First-principles data

O at the Σ19 (331)[1-10] symmetric tilt grain boundary in fcc Cu, interstitial, 0.9 solute atoms per nm² / DFT (r2SCAN) / d_min(O-Cu) 2.01 Å / oxygen solute charge by Bader partitioning -1.11 e / grain boundary expansion relative to the clean boundary, measured along the boundary normal 0.05 Å